When the reaction O-SiMe2Cl* + H2O → O-SiMe2(OH)* + HCl (co-reactant's ligand exchange; following O-H* + SiMe2Cl2 → O-SiMe2Cl* + HCl; the grafted Si is bonded to one O of the surface) on amorphous SiO2 with 4.1 OH per nm² (1.45 nm² cell) is calculated with transition-state theory on RPBE//r2SCAN+rVV10 (remark: r2SCAN+rVV10 missed its lab check on barriers; one patch of a glass that a learned potential made), the decadic logarithm of the unimolecular rate constant (s⁻¹) for reaction of the adsorbed complex at 300 °C is -1.2 and the decadic logarithm of the unimolecular rate constant (s⁻¹) for reaction of the adsorbed complex at 400 °C is 0.3. We ran transition-state theory on r2SCAN+rVV10 on the etch step (*N)2(*NH)Si(SH) + HCl(g) → (*N)2(*NH)SiCl + H2S(g) (HCl replacing SH) on β-Si₃N₄(0001) with NH₂ and NH coverages of 6.0 and 6.0 nm⁻² (simulation box with 1.50 nm² in-plane area) (remark: this method missed its lab check on barriers; a higher saddle may lie on the way; a lower path may exist; a proton is already shared or passed in the adsorbed state; the saddle may be that of another motion) and found that its decadic logarithm of the barrier-crossing rate constant in s⁻¹ from the adsorbed state at 25 °C is -21.9, its decadic logarithm of the barrier-crossing rate constant in s⁻¹ from the adsorbed state at 250 °C is -6.4 and its decadic logarithm of the barrier-crossing rate constant in s⁻¹ from the adsorbed state at 600 °C is 2.0. When the reaction O-H* + O-SiH3* → (O)2SiH2* + H2 (later ligand exchange; following O-H* + SiH3(NiPr2) → O-SiH3* + HNiPr2; the grafted Si is bonded to one O of the surface) on (OH + H)/Si(100)-(2×1) at one pair per dimer with all OH along the same edge of the row (simulation box cross-sectional area: 1.18 nm2) is calculated with transition-state theory on rev-vdW-DF2//r2SCAN+rVV10 (remark: r2SCAN+rVV10 missed its lab check on barriers; may be largely strain), the log₁₀[k(100 °C)/s⁻¹] for the barrier-crossing step is -8.2, the log₁₀[k(200 °C)/s⁻¹] for the barrier-crossing step is -4.2, the log₁₀[k(300 °C)/s⁻¹] for the barrier-crossing step is -1.5 and the log₁₀[k(400 °C)/s⁻¹] for the barrier-crossing step is 0.3. When the reaction O-H* + GeI4 → O-GeI3* + HI (first ligand exchange) on hydroxylated m-HfO₂(-111) (2.3 terminal OH nm⁻², 2.3 bridging OH nm⁻²) (simulation box cross-sectional area: 1.31 nm2) is calculated with transition-state theory on rev-vdW-DF2//r2SCAN+rVV10 (remark: r2SCAN+rVV10 missed its lab check on barriers; the products lie above the transition state; the saddle may be that of another motion; this method's largest rise lies between other states), the log₁₀ of the barrier-crossing rate constant (s⁻¹) from an intermediate at 100 °C is 10.2, the log₁₀ of the barrier-crossing rate constant (s⁻¹) from an intermediate at 200 °C is 10.7, the log₁₀ of the barrier-crossing rate constant (s⁻¹) from an intermediate at 300 °C is 11.1 and the log₁₀ of the barrier-crossing rate constant (s⁻¹) from an intermediate at 400 °C is 11.3.